First-principles data

With HSE06, we obtain for Mo on B's site in zinc-blende BP in F-43m (charge +1, 2 unpaired electrons) (remark: from a small supercell, whose images affect the defect strongly) a d(Mo–P) for the 4 closest P atoms of 2.25 angstrom and a harmonic molybdenum–phosphorus stretch constant for the 4 closest phosphorus atoms of 17.4 eV/Å².